Computed values

Q: What does r2SCAN+rVV10 give for the etch step (*O)3Si(SH) + HF(g) → (*O)3SiF + H2S(g) (HF replacing SH) on α-cristobalite SiO2(101) with 4.9 single silanols per nm² (1.63 nm² cell) (remark: this method missed its lab check on barriers)?
A: The ΔE‡ relative to the adsorbed reactants is 1.44 eV, the transition-state energy relative to the separated reactants is 0.89 eV and the activation energy of the reverse reaction starting from the adsorbed products is 1.90 eV.